| crystal | space group | method | result | observed |
|---|---|---|---|---|
| RuSi31 | I-43m | r2SCAN meta-GGA | density ρ 2.51 g cm⁻³; energy above the lowest-energy combination of other phases 83 meV/atom; atomization energy per atom 4.69 eV/atom | - |
| CsCl-type ZrOs | - | r2SCAN meta-GGA | density ρ 13.33 g cm⁻³; atomization energy per atom 7.53 eV/atom; DOS(EF) 0.179 per eV per atom | - |
| AlB2-type tantalum diboride | - | DFT-LDA | density ρ 12.67 g cm⁻³; DOS(EF) 0.31 per eV per atom | density 12.58 g/cm³ |
| Na7Lu8PtS16 | P1 | HSE06 hybrid DFT | density ρ 5.36 g cm⁻³; energy above the lowest-energy combination of other phases 62 meV/atom | - |